Computed values

[RPBE on r2SCAN+rVV10 geometries] a shorted capacitor of wurtzite Al0.67Sc0.33N (0001) between Pt(111) electrodes, 8 cation planes thick, ordered alloy with zigzag chains of the rarer cation, fcc Pt strained to fit the film, single domain, with In in place of all the outermost cations at its top interface (remark: not checked against measurements; an interface reacted): energy of the up-polarized state relative to the down-polarized state = -1.42 J/m^2
[PBEsol with a finer k-mesh on r2SCAN+rVV10 geometries] short-circuited W(110)/Pca2_1-Hf0.5Zr0.5O2(001)/W(110) heterostructure, 8 cation planes thick, ordered alloy, bcc W strained to fit the film, abrupt single-domain model, polarization counted from cubic fluorite, with Mo in place of all the outermost cations and 1 O added for each outermost cation at its top interface (remark: not checked against measurements; an energy is sensitive to spin): energy of the up-polarized state relative to the down-polarized state = -1.07 J/m^2
[PBEsol on r2SCAN+rVV10 geometries] a shorted capacitor of polar (Pca21) Hf0.5Zr0.5O2 (001) between Ta-ended TaN(111) electrodes, 8 cation planes thick, ordered alloy, rock-salt TaN strained to fit the film, abrupt single-domain model, polarization counted from cubic fluorite, with 1/2 O added and 1/2 H added for each outermost cation at its top interface (remark: not checked against measurements; an electrode reconstructed): energy of the up-polarized state relative to the down-polarized state = 0.12 J/m^2
[spin-polarized r2SCAN+rVV10 on geometries relaxed without spin] short-circuited VN(001)/PbTiO3(001)/VN(001) heterostructure with PbTiO3 in the tetragonal P4mm phase, 16 cation planes, TiO2 at the bottom and PbO at the top, NaCl-type VN electrodes coherently strained to the film, abrupt single-domain (remark: not checked against measurements; the electrode is strained by up to 5.3%): energy of the up-polarized state relative to the down-polarized state = 0.37 J/m^2
[PBEsol with a finer k-mesh on r2SCAN+rVV10 geometries] shorted PbZr0.5Ti0.5O3-based FeCAP (P4mm phase, (001) orientation) with Ag(001) electrodes, 16 cation planes thick, ending in (Zr,Ti)O2 below and PbO above, ordered alloy, fcc Ag strained to fit the film, single domain (remark: not checked against measurements; an interface reacted): energy of the up-polarized state relative to the down-polarized state = -1.02 J/m^2
[LDA on r2SCAN+rVV10 geometries] a shorted capacitor of polar (Pca21) Hf0.5Zr0.5O2 (001) between Mo(110) electrodes, 8 cation planes thick, ordered alloy, bcc Mo strained to fit the film, abrupt single-domain model, polarization counted from cubic fluorite, with Ti in place of the metal of the electrode's first plane at its top interface (remark: not checked against measurements): energy of the up-polarized state relative to the down-polarized state = 0.50 J/m^2
[r2SCAN+rVV10] NiAl(001)/PbZr0.5Ti0.5O3(001)/NiAl(001) capacitor (P4mm film, Ni-terminated electrodes) under short-circuit boundary conditions, 16 cation planes thick, ending in (Zr,Ti)O2 below and PbO above, ordered alloy, CsCl-type NiAl strained to fit the film, abrupt single-domain model (remark: not checked against measurements): energy of the up-polarized state relative to the down-polarized state = -0.70 J/m^2
[LDA on r2SCAN+rVV10 geometries] WZ AlN(0001) between (0001)-oriented ruthenium plates with no voltage across them, 8 cation planes thick, hcp Ru strained to fit the film, abrupt single-domain model, with 1/3 H added for each outermost cation at its top interface (remark: not checked against measurements): energy of the up-polarized state relative to the down-polarized state = -0.40 J/m^2
[RPBE on r2SCAN+rVV10 geometries] a shorted capacitor of tetragonal (P4mm) PbZr0.5Ti0.5O3 (001) between TiN(001) electrodes, 16 cation planes thick, ending in (Zr,Ti)O2 below and PbO above, ordered alloy, rock-salt TiN strained to fit the film, abrupt single-domain model (remark: not checked against measurements; the electrode is strained by up to 5.5%): energy of the up-polarized state relative to the down-polarized state = 0.14 J/m^2